According to DFT (r2SCAN), O dopant on the C lattice site at the Shockley partial with 30° between its line and Burgers vector in C (space group Fd-3m, no. 227) (Burgers vector 1/6⟨112⟩, line along ⟨110⟩, glide plane (111), core structure: glide set, with its core atoms paired along the line, one defect per 10.1 Å of line) has a nearest-neighbour distance of O in the bulk, charge state 0 of 1.42 Å, a Löwdin charge of O in the bulk, charge state 0 of -0.28 e and a defect-induced volume change upon relaxation in the bulk, charge 0 of 4.3 Å3. According to DFT (r2SCAN), O interstitial at the Si-core Lomer dislocation in CSi (space group F-43m, no. 216) (Burgers vector 1/2⟨110⟩, line along ⟨110⟩, glide plane (001), core structure: 5/7 ring, one defect per 12.3 Å of line) (remark: the crystal between the cell's cores is strongly sheared) has a shortest interatomic distance to O at the core in charge state 0 of 1.61 Å, a q_Löwdin(O) at the dislocation core, defect charge q = 0 of -0.80 e, a lowest-energy site to core center distance (q = 0) of 1.4 Å and an excess Voronoi volume, in the undecorated dislocation core, of the lowest-energy site for defect charge 0 of 3.2 %.